MgCaO₂ [R3̄m, No. 166] by PBEsol (remark: doubtful) => electron band mass 0.69 m_0
cesium silver bismuth chloride double perovskite [Fm3̄m, No. 225], under 2 GPa by LDA => electron band mass 0.36 m_0